DFT results

baddeleyite (zirconium dioxide), Cr dopant on a Zr site (CrZr), charge 0, spin 1, about C1 symmetry, nucleus: Cr with 6 O at 1.79 to 2.33 Å, part of the defect and with the most spin by r2SCAN on HSE06 geometries (remark: not checked against measurements) -> eQV_zz/h at the ⁵³Cr nucleus 17.2 MHz